formula; case; theory; remark; energy of segregation from the same kind of site in bulk RuAl to the most stable site (negative if bound) [eV]
CsCl-type RuAl Σ3 (111)[1-10] symmetric tilt boundary with P replacing Al; GB solute coverage = 1.62 atoms nm⁻²; RPBE; not checked against measurements; -0.13